Calculated properties

DFT (r2SCAN) run on orthorhombic K₅RhO₄F₂ (Amm2) finished: electron DOS effective mass = 12 m₀, effective conduction band density of states (300 K) = 1e+21 cm⁻³, energy of the next conduction band above the lowest one = 0.22 eV, valence-band hole effective mass = 12 m₀, density-of-states mass m_d* for holes = 15 m₀, effective DOS N_v (T = 300 K) = 1.4e+21 cm⁻³
r2SCAN+rVV10 run on monoclinic K₂TbYTe₄ (P2/m) finished: electron DOS effective mass = 1.3 m₀, effective conduction band density of states (300 K) = 3.8e+19 cm⁻³, energy of the next conduction band above the lowest one = 0.00 eV, valence-band hole effective mass = 0.52 m₀, density-of-states mass m_d* for holes = 1.0 m₀, effective DOS N_v (T = 300 K) = 2.6e+19 cm⁻³
DFT (r2SCAN) run on monoclinic LiTaAs₂O₆ (C2) finished: electron DOS effective mass = 8.0 m₀, effective conduction band density of states (300 K) = 5.6e+20 cm⁻³, energy of the next conduction band above the lowest one = 0.00 eV, valence-band hole effective mass = 4.0 m₀, density-of-states mass m_d* for holes = 6.2 m₀, effective DOS N_v (T = 300 K) = 3.9e+20 cm⁻³
r2SCAN+rVV10 run on MgHg2Te3 (Cmc21) finished: electron DOS effective mass = 0.081 m₀, effective conduction band density of states (300 K) = 5.7e+17 cm⁻³, energy of the next conduction band above the lowest one = 0.72 eV, valence-band hole effective mass = 0.84 m₀, density-of-states mass m_d* for holes = 1.3 m₀, effective DOS N_v (T = 300 K) = 3.5e+19 cm⁻³
r2SCAN+U+rVV10 run on monoclinic PbCdMn₂Br₈ (P2/m) finished: electron DOS effective mass = 0.76 m₀, effective conduction band density of states (300 K) = 1.6e+19 cm⁻³, gap to the next-higher conduction band in the same spin channel = 0.41 eV, valence-band hole effective mass = 1.3 m₀, density-of-states mass m_d* for holes = 2.0 m₀, effective DOS N_v (T = 300 K) = 7.3e+19 cm⁻³
r2SCAN+U run on BiSnMoO6 (P42nm) finished: electron DOS effective mass = 2.9 m₀, effective conduction band density of states (300 K) = 1.2e+20 cm⁻³, gap to the next-higher conduction band in the same spin channel = 0.00 eV, energy separation to the opposite-spin conduction band minimum = 0.40 eV, valence-band hole effective mass = 1.5 m₀, density-of-states mass m_d* for holes = 1.3 m₀
r2SCAN+U run on orthorhombic dicalcium ferrite (Fmmm) finished: electron DOS effective mass = 3.4 m₀, effective conduction band density of states (300 K) = 1.6e+20 cm⁻³, gap to the next-higher conduction band in the same spin channel = 0.00 eV, valence-band hole effective mass = 0.77 m₀, density-of-states mass m_d* for holes = 2.9 m₀, effective DOS N_v (T = 300 K) = 1.3e+20 cm⁻³
r2SCAN+rVV10 run on orthorhombic NaLi₂IBr₂ (Cmc2₁) finished: electron DOS effective mass = 0.37 m₀, effective conduction band density of states (300 K) = 5.7e+18 cm⁻³, energy of the next conduction band above the lowest one = 1.35 eV, valence-band hole effective mass = 3.8 m₀, density-of-states mass m_d* for holes = 3.2 m₀, effective DOS N_v (T = 300 K) = 1.4e+20 cm⁻³
r2SCAN+U+rVV10 run on K2InTiCl6 (P-1) finished: electron DOS effective mass = 3.9 m₀, effective conduction band density of states (300 K) = 1.9e+20 cm⁻³, gap to the next-higher conduction band in the same spin channel = 0.03 eV, energy separation to the opposite-spin conduction band minimum = 0.59 eV, valence-band hole effective mass = 4.2 m₀, density-of-states mass m_d* for holes = 4.4 m₀
DFT (r2SCAN) run on monoclinic RbSnF₅ (C2/c) finished: electron DOS effective mass = 0.80 m₀, effective conduction band density of states (300 K) = 1.8e+19 cm⁻³, energy of the next conduction band above the lowest one = 1.99 eV, density-of-states mass m_d* for holes = 29 m₀, effective DOS N_v (T = 300 K) = 3.8e+21 cm⁻³, splitting of the top two valence bands = 0.00 eV
DFT (r2SCAN) run on triclinic lithium tetramolybdate (P1̄) finished: electron DOS effective mass = 7.6 m₀, effective conduction band density of states (300 K) = 5.3e+20 cm⁻³, energy of the next conduction band above the lowest one = 0.04 eV, valence-band hole effective mass = 5.0 m₀, density-of-states mass m_d* for holes = 4.5 m₀, effective DOS N_v (T = 300 K) = 2.4e+20 cm⁻³
DFT (r2SCAN) run on monoclinic neodymium hydroxychloride (P2₁/m) finished: electron DOS effective mass = 0.97 m₀, effective conduction band density of states (300 K) = 2.4e+19 cm⁻³, energy of the next conduction band above the lowest one = 0.65 eV, valence-band hole effective mass = 1.7 m₀, density-of-states mass m_d* for holes = 1.8 m₀, effective DOS N_v (T = 300 K) = 6.2e+19 cm⁻³
r2SCAN+rVV10 run on triclinic Li₂PbTiCl₈ (P1̄) finished: electron DOS effective mass = 9.0 m₀, effective conduction band density of states (300 K) = 6.8e+20 cm⁻³, energy of the next conduction band above the lowest one = 0.08 eV, valence-band hole effective mass = 1.2 m₀, density-of-states mass m_d* for holes = 3.3 m₀, effective DOS N_v (T = 300 K) = 1.5e+20 cm⁻³
DFT (r2SCAN) run on monoclinic ordered HfPtSn₀.₅Ge₀.₅ (Pm) finished: electron DOS effective mass = 2.0 m₀, effective conduction band density of states (300 K) = 6.9e+19 cm⁻³, energy of the next conduction band above the lowest one = 0.00 eV, valence-band hole effective mass = 0.62 m₀, density-of-states mass m_d* for holes = 2.2 m₀, effective DOS N_v (T = 300 K) = 8.2e+19 cm⁻³
DFT (r2SCAN) run on rhombohedral Na₂AmIO₆ (R3̄) finished: electron DOS effective mass = 4.1 m₀, effective conduction band density of states (300 K) = 2.1e+20 cm⁻³, gap to the next-higher conduction band in the same spin channel = 1.34 eV, energy separation to the opposite-spin conduction band minimum = 1.02 eV, valence-band hole effective mass = 4.5 m₀, density-of-states mass m_d* for holes = 7.4 m₀
r2SCAN+U run on orthorhombic Li₂VCl₄ (Cmmm) finished: electron DOS effective mass = 4.7 m₀, effective conduction band density of states (300 K) = 2.6e+20 cm⁻³, gap to the next-higher conduction band in the same spin channel = 0.12 eV, valence-band hole effective mass = 8.5 m₀, density-of-states mass m_d* for holes = 13 m₀, effective DOS N_v (T = 300 K) = 1.1e+21 cm⁻³
r2SCAN+rVV10 run on monoclinic Cs₃TbEr₂S₆ (C2/m) finished: electron DOS effective mass = 1.1 m₀, effective conduction band density of states (300 K) = 3e+19 cm⁻³, energy of the next conduction band above the lowest one = 0.60 eV, valence-band hole effective mass = 0.97 m₀, density-of-states mass m_d* for holes = 1.9 m₀, effective DOS N_v (T = 300 K) = 6.4e+19 cm⁻³
DFT (r2SCAN) run on orthorhombic ordered KLi₂As₀.₅P₀.₅ (Pmm2) finished: electron DOS effective mass = 0.32 m₀, effective conduction band density of states (300 K) = 4.5e+18 cm⁻³, energy of the next conduction band above the lowest one = 0.78 eV, valence-band hole effective mass = 0.61 m₀, density-of-states mass m_d* for holes = 1.4 m₀, effective DOS N_v (T = 300 K) = 4.3e+19 cm⁻³
DFT (r2SCAN) run on RbNbSi3O9 (P-6c2) finished: electron DOS effective mass = 12 m₀, effective conduction band density of states (300 K) = 1.1e+21 cm⁻³, energy of the next conduction band above the lowest one = 0.00 eV, valence-band hole effective mass = 2.5 m₀, density-of-states mass m_d* for holes = 6.4 m₀, effective DOS N_v (T = 300 K) = 4e+20 cm⁻³
r2SCAN+rVV10 run on triclinic C₁₁H₈N₂ (P1̄) finished: electron DOS effective mass = 4.2 m₀, effective conduction band density of states (300 K) = 2.1e+20 cm⁻³, energy of the next conduction band above the lowest one = 0.26 eV, valence-band hole effective mass = 8.9 m₀, density-of-states mass m_d* for holes = 7.0 m₀, effective DOS N_v (T = 300 K) = 4.6e+20 cm⁻³
r2SCAN+U run on triclinic Ni₂FeGeO₆ (P1) finished: electron DOS effective mass = 6.5 m₀, effective conduction band density of states (300 K) = 4.2e+20 cm⁻³, gap to the next-higher conduction band in the same spin channel = 1.38 eV, valence-band hole effective mass = 4.7 m₀, density-of-states mass m_d* for holes = 6.6 m₀, effective DOS N_v (T = 300 K) = 4.3e+20 cm⁻³
r2SCAN+U run on triclinic VP₂O₇ (P1̄) finished: electron DOS effective mass = 6.8 m₀, effective conduction band density of states (300 K) = 4.5e+20 cm⁻³, gap to the next-higher conduction band in the same spin channel = 0.00 eV, energy separation to the opposite-spin conduction band minimum = 0.83 eV, valence-band hole effective mass = 8.2 m₀, density-of-states mass m_d* for holes = 6.6 m₀
r2SCAN+rVV10 run on monoclinic BaLaSb₂Te₆ (P2₁/c) finished: electron DOS effective mass = 0.94 m₀, effective conduction band density of states (300 K) = 2.3e+19 cm⁻³, energy of the next conduction band above the lowest one = 0.00 eV, valence-band hole effective mass = 0.39 m₀, density-of-states mass m_d* for holes = 1.5 m₀, effective DOS N_v (T = 300 K) = 4.6e+19 cm⁻³
r2SCAN+U+rVV10 run on monoclinic K₃Ti₂Br₉ (P2₁) finished: electron DOS effective mass = 9.5 m₀, effective conduction band density of states (300 K) = 7.4e+20 cm⁻³, gap to the next-higher conduction band in the same spin channel = 0.01 eV, valence-band hole effective mass = 16 m₀, density-of-states mass m_d* for holes = 10 m₀, effective DOS N_v (T = 300 K) = 8e+20 cm⁻³
DFT (r2SCAN) run on orthorhombic Cs₂RbHgF₅ (Immm) finished: electron DOS effective mass = 0.68 m₀, effective conduction band density of states (300 K) = 1.4e+19 cm⁻³, energy of the next conduction band above the lowest one = 2.42 eV, valence-band hole effective mass = 1.7 m₀, density-of-states mass m_d* for holes = 7.9 m₀, effective DOS N_v (T = 300 K) = 5.5e+20 cm⁻³
r2SCAN+rVV10 run on trigonal ordered Mg₀.₅Hg₀.₅Se (P3m1) finished: electron DOS effective mass = 0.087 m₀, effective conduction band density of states (300 K) = 6.5e+17 cm⁻³, energy of the next conduction band above the lowest one = 3.81 eV, valence-band hole effective mass = 1.6 m₀, density-of-states mass m_d* for holes = 3.8 m₀, effective DOS N_v (T = 300 K) = 1.9e+20 cm⁻³
DFT (r2SCAN) run on Ca2LaRuO6 (Pc) finished: electron DOS effective mass = 10 m₀, effective conduction band density of states (300 K) = 7.9e+20 cm⁻³, gap to the next-higher conduction band in the same spin channel = 0.00 eV, valence-band hole effective mass = 16 m₀, density-of-states mass m_d* for holes = 13 m₀, effective DOS N_v (T = 300 K) = 1.2e+21 cm⁻³
DFT (r2SCAN) run on KSrVO4 (P212121) finished: electron DOS effective mass = 17 m₀, effective conduction band density of states (300 K) = 1.8e+21 cm⁻³, energy of the next conduction band above the lowest one = 0.00 eV, valence-band hole effective mass = 3.1 m₀, density-of-states mass m_d* for holes = 4.1 m₀, effective DOS N_v (T = 300 K) = 2.1e+20 cm⁻³
DFT (r2SCAN) run on cubic Li₆CaBr₈ (Fm3̄m) finished: electron DOS effective mass = 0.37 m₀, effective conduction band density of states (300 K) = 5.5e+18 cm⁻³, energy of the next conduction band above the lowest one = 0.33 eV, valence-band hole effective mass = 1.8 m₀, density-of-states mass m_d* for holes = 5.8 m₀, effective DOS N_v (T = 300 K) = 3.5e+20 cm⁻³
r2SCAN+rVV10 run on monoclinic NaCaTaS₄ (P2₁/m) finished: electron DOS effective mass = 1.5 m₀, effective conduction band density of states (300 K) = 4.4e+19 cm⁻³, energy of the next conduction band above the lowest one = 0.29 eV, valence-band hole effective mass = 1.2 m₀, density-of-states mass m_d* for holes = 2.1 m₀, effective DOS N_v (T = 300 K) = 7.6e+19 cm⁻³
DFT (r2SCAN) run on CuGe12Si16P3 (P1) finished: electron DOS effective mass = 0.71 m₀, effective conduction band density of states (300 K) = 1.5e+19 cm⁻³, energy of the next conduction band above the lowest one = 0.19 eV, valence-band hole effective mass = 0.37 m₀, density-of-states mass m_d* for holes = 0.88 m₀, effective DOS N_v (T = 300 K) = 2.1e+19 cm⁻³
r2SCAN+U run on monoclinic CeVF₆ (C2/m) finished: electron DOS effective mass = 5.4 m₀, effective conduction band density of states (300 K) = 3.2e+20 cm⁻³, gap to the next-higher conduction band in the same spin channel = 1.26 eV, energy separation to the opposite-spin conduction band minimum = 1.23 eV, density-of-states mass m_d* for holes = 39 m₀, effective DOS N_v (T = 300 K) = 6.2e+21 cm⁻³